{"formula": "GdAg2", "sg": "I4/mmm, no. 139", "case": "La_Gd, 1-in-9 replacement", "xc": "MACE-MPA-0 (machine-learned potential)", "substitution energy [eV]": 0.16}
{"formula": "Sr2MgPoO6", "sg": "C2/m, no. 12", "case": "Te_Po, 1-in-4 replacement", "xc": "r²SCAN", "remark": "doubtful", "substitution energy [eV]": -2.46}
{"formula": "tribarium silicate", "sg": "I4/mcm, no. 140", "case": "Ti_Ba (8-fold site), 1-in-12 replacement", "xc": "rev-vdW-DF2", "remark": "doubtful: it includes the strain energy of another functional's geometry", "substitution energy [eV]": 2.76}
{"formula": "hexagonal niobium diboride", "case": "La_Nb, 1-in-8 replacement", "xc": "PBEsol", "remark": "doubtful", "substitution energy [eV]": 3.36}
{"formula": "MgLa2CoC", "sg": "P4/mmm, no. 123", "case": "B_C, 1-in-6 replacement", "xc": "r²SCAN", "substitution energy [eV]": 0.55}
{"formula": "TiAu2", "sg": "I4/mmm", "case": "Sc substituting for Ti, 1 in 9", "xc": "r²SCAN", "substitution energy [eV]": -1.18}
{"formula": "Heusler ZrRu2Sn", "case": "Si_Sn, 1-in-8 replacement", "xc": "HSE06", "substitution energy [eV]": -0.30}
{"formula": "Sc2RuZn4", "sg": "P4/nmm, no. 129", "case": "Cd_Zn, 1-in-16 replacement", "xc": "r²SCAN", "substitution energy [eV]": 0.56}